Compound & Space group & Functional & Result \\
\hline
Li3 Nd1 Se6 Tm2 & C2/m & r2SCAN meta-GGA & electron mass (along a) 0.42 m_e; electron mass (along b) 0.42 m_e; electron mass (normal to the ab plane) 0.55 m_e \\
K2 Se4 Ti1 Zn1 & I$\bar{4}$ & r2SCAN+rVV10 & electron mass (in the ab plane) 1.0 m_e; electron mass (along c) 1.0 m_e \\
C$_{17}$H$_{13}$AgClN$_3$S & P$\bar{1}$ & r2SCAN+rVV10 & electron mass (at 2° from c) 3.5 m_e; electron mass (at 14° from b) 8.5 m_e \\
Mg2 Np1 O6 Zn1 & R3 & r2SCAN meta-GGA & electron mass (in the ab plane) 3.4 m_e; electron mass (along c) 3.3 m_e \\
NaBi2ScO6 & R3 & r2SCAN meta-GGA & electron mass (in the ab plane) 0.60 m_e; electron mass (along c) 0.46 m_e \\
Ba2 F3 I1 & P$\bar{3}$m1 & r2SCAN meta-GGA & electron mass (in the ab plane) 0.45 m_e; electron mass (along c) 0.80 m_e \\
Cl2 F1 Tb1 & C2/c & r2SCAN meta-GGA & electron mass (along b) 1.3 m_e; electron mass (at 4° from c) 1.9 m_e; electron mass (at 4° from the normal to the bc plane) 4.5 m_e \\
Br2 Eu1 & P4/n & r2SCAN+rVV10 & electron mass (in the ab plane) 0.86 m_e; electron mass (along c) 0.77 m_e \\
O8 P2 Sr1 Ti1 & C2/c & r2SCAN meta-GGA & electron mass (along b) 1.5 m_e; electron mass (at 11° from the normal to the bc plane) 38 m_e \\
Ag10 Ge4 O13 & P$\bar{1}$ & r2SCAN meta-GGA & electron mass (at 7° from [011]) 0.38 m_e; electron mass (at 22° from [101]) 0.41 m_e; electron mass (at 4° from [110]) 0.48 m_e \\
C6H16Cl6HfN2S2 & P21/c & r2SCAN+rVV10 & electron mass (at 8° from a) 2.8 m_e; electron mass (along b) 8.2 m_e; electron mass (at 8° from the normal to the ab plane) 10 m_e \\
F8 K2 Zn3 & C2/m & r2SCAN meta-GGA & electron mass (along b) 0.53 m_e; electron mass (along c) 0.55 m_e; electron mass (normal to the bc plane) 0.65 m_e \\